| formula | symmetry | case | theory | remark | result |
|---|---|---|---|---|---|
| diamond cubic Si | - | defect pair of a carbon interstitial and a substitutional tellurium impurity, μ_tot(q = +1) = 1 μB, μ_tot(q = 0) = 0 μB | DFT-HSE06 | such energies were too low in their lab check | vertical transition energy for radiative electron capture, initial charge state +1 0.45 eV; E_opt (vertical), electron photoionization to the conduction band from charge 0 0.65 eV; vertical emission energy for radiative hole capture at charge state 0 0.49 eV; E_abs for hole photoemission to the valence band from q = +1 (vertical) 0.69 eV |
| amorphous InGaZnO4 | - | O atom (bonded to 1 In, 1 Ga and 1 Zn; to 2 In, 1 Ga and 1 Zn without the defect; 3.15 Å from the defect) at an O vacancy holding one H (charge -1; as H on metal; the missing O was bonded to 1 In, 1 Ga and 1 Zn; nearest metals Zn at 1.7 Å, In at 1.9 Å, Ga at 2.3 Å, Ga at 2.6 Å and Ga at 3.1 Å) | DFT-r2SCAN | such values missed their lab check; a learned potential made the glass; it may ionize in a larger cell; metals trap two of the electrons, and in HSE06 such forms are almost never as stable as charge +1 | NQCC C_Q for ¹⁷O -2.75 MHz; electric field gradient asymmetry parameter 0.71 |
| bare α-Al2O3(1-102) | - | etch step (*Cl)2(*O)2AlCl → the surface without it + AlCl3(g) (AlCl3 leaving; once the site has reacted with 3 HCl), 1.22 nm² cell | HSE06-D3(BJ)//r²SCAN+rVV10 | not checked against measurements; a lower path may exist; the products lie above the transition state; the saddle covers only part of the step | activation barrier 0.27 eV |
| T-phase (P4mm) BaTiO3 (001) layer between two grounded Au (001) contacts | - | 17 cation monolayers, TiO2 terminal planes, fcc Au metal strained in-plane to the ferroelectric, atomically sharp single-domain model | PBEsol in Quantum ESPRESSO on r²SCAN+rVV10 geometries | not checked against measurements; sensitive to the k-mesh; carriers spilled into the film in r2SCAN+rVV10, so barriers and fields reflect a pinned band edge, not the interface | electric field in the film perpendicular to the interfaces (positive in the polarisation direction) -0.4 MV/cm |
| ferroelectric LiTaO3 | R3c | interstitial F, with the pure elements as reservoirs | DFT-HSE06 | a lower state may be missing; not checked against measurements | formation energy with the Fermi level at midgap -0.23 eV |
| amorphous indium zinc oxide with an atomic In:Zn ratio of 5:1 | - | O atom (neighbours Zn at 2.00 Å (which has 5 O), Zn at 2.02 Å (4 O), Zn at 2.16 Å (5 O), In at 2.18 Å (5 O); 2.75 Å from the defect) at an O vacancy (charge 0; the missing O was bonded to 3 In; nearest metals In at 1.8 Å, In at 1.9 Å, In at 2.2 Å, Zn at 3.4 Å and Zn at 3.5 Å) | HSE06 ΔSCF on r²SCAN geometries | not checked against measurements; a learned potential made the glass; it may ionize in a larger cell; includes a lasting rearrangement of the glass | ΔEB(O 1s) with respect to the pristine-film O average -0.25 eV |
| single Co adatom on the Ta(110) surface whose outermost layer is one-quarter Pb | - | - | r²SCAN+rVV10 | the adatom is metastable, as it's lower once it enters or rearranges the surface; functionals disagree on its spin; the added element's arrangement is assumed | energy change for site exchange with a surface atom -1.197 eV |
| amorphous gallium zinc oxide with an atomic Ga:Zn ratio of 1:5 | - | O atom (bonded to 2 Ga and 1 Zn; 3.28 Å from the defect) at an O vacancy holding one H (charge +1; as H on metal; the missing O was bonded to 1 Ga and 3 Zn; nearest metals Ga at 1.8 Å, Zn at 2.1 Å, Zn at 2.6 Å, Zn at 2.8 Å and Ga at 3.2 Å) | LAK on r²SCAN geometries | such values missed their lab check; a learned potential made the glass; the sign means little, as η is near 1 | NQCC C_Q for ¹⁷O -4.62 MHz |
| gas-phase ion-pair formation e⁻ + ZrH(vinyl)3 → ZrH(vinyl)2⁺ + C2H3⁻ + e⁻ | - | - | PBE0-D3(BJ)//ωB97X-D3(BJ) | not checked against measurements | thermodynamic threshold (T = 0 K) 9.02 eV |
| Ag | #225 | [111] tensile deformation with full transverse and shear relaxation | DFT-PBEsol | - | σ_true (tension, ε = 1%) 1.32 GPa; σ_true (tension, ε = 2.5%) 3.25 GPa; σ_true (tension, ε = 5%) 6.24 GPa; σ_true (tension, ε = 7.5%) 8.79 GPa |
| planar-constrained hexagonal h-AlN with 8.33% of the cations replaced by In and 8.33% by Y | - | no applied stress, one SQS realization with cell contents Al40In4Y4N48 | r²SCAN+rVV10 | - | mean atomic charge of Al from Bader analysis 2.51 e; mean atomic charge of In from Bader analysis 1.64 e; mean atomic charge of Y from Bader analysis 1.96 e; mean atomic charge of N from Bader analysis -2.39 e |
| hydroxylated hexagonal La2O3(0001), with 10.0 OH per nm² | - | etch step HCl(g) → Cl (on 2 La) + H (on 1 OH) (HCl splitting its H-Cl bond, starting over La and O), in-plane cell area of 1.20 nm² | r²SCAN+rVV10 | not checked against measurements; the surface has many forms, and lower ones may exist; the surface is metastable, as it has a lower form | relative energy of the product (separated reactants = 0) -1.60 eV |
| gaseous CuH2 | - | name: copper dihydride | binary-encounter-Bethe (BEB) theory on G0W0 levels//ωB97X-D3(BJ) | not checked against measurements | electron collisional ionisation rate coefficient in a Maxwellian plasma with kT_e = 2 eV 1.1e-16 m³/s; electron collisional ionisation rate coefficient in a Maxwellian plasma with kT_e = 3 eV 8.7e-16 m³/s; electron collisional ionisation rate coefficient in a Maxwellian plasma with kT_e = 5 eV 5.5e-15 m³/s; electron collisional ionisation rate coefficient in a Maxwellian plasma with kT_e = 10 eV 2.8e-14 m³/s |
| Si-N cleavage reaction in silicon nitride wet etching by aqueous OH⁻ (model cluster Si(NH2)2(OH)-NHSiH3) | - | associative pathway, 4 additional explicit waters, etchant concentration 1 mol/L | ωB97M-V/SMD//B3LYP-D4 | this method missed its lab check; ωB97M-V's Si-N barriers are far below those from measured etch rates | gas-phase electronic component of the free-energy barrier at 25 °C 43.8 kJ mol⁻¹; ΔΔG‡_solv (continuum model, 25 °C) 14.0 kJ mol⁻¹; ΔZPE‡ at 25 °C -6.5 kJ mol⁻¹; thermal enthalpy part of the Gibbs energy barrier at 25 °C -2.3 kJ mol⁻¹; −TΔS‡ at 25 °C 6.5 kJ mol⁻¹ |
| B1 MgO | - | defect pair of lithium substituting for magnesium and lithium substituting for magnesium, most stable geometry for each charge state | DFT-HSE06 | the pair may not be bound; the supercell may bias an open shell's anisotropy; not checked against measurements | thermodynamic transition level ε(-1/-2) relative to the valence band maximum at a hydrostatic volumetric strain of -1.5% 1.042 eV; thermodynamic transition level ε(-1/-2) relative to the valence band maximum at a hydrostatic volumetric strain of +1.5% 0.995 eV; ε(-1/-2) − E_VBM at -2% (001) biaxial strain, lowest-energy orientation 0.994 eV; ε(-1/-2) − E_VBM at +2% (001) biaxial strain, lowest-energy orientation 0.939 eV; ε(-1/-2) − E_VBM for the lowest-energy orientation under [110] uniaxial stress at -1% strain 1.026 eV; ε(-1/-2) − E_VBM for the lowest-energy orientation under [110] uniaxial stress at +1% strain 0.990 eV |
| Ru2Al3 | #139 | vacancy-assisted chromium migration, substitutional on the Ru site, paired with V_Ru | RPBE on r²SCAN geometries | not checked against measurements; an upper bound; activation energies built on it missed their lab check | in-plane migration barrier, (001) plane 2.86 eV; Em (3D), upper bound 6.14 eV; maximum saddle-point energy of the dopant-moving jumps, with the lowest dopant–vacancy pair as zero 2.59 eV |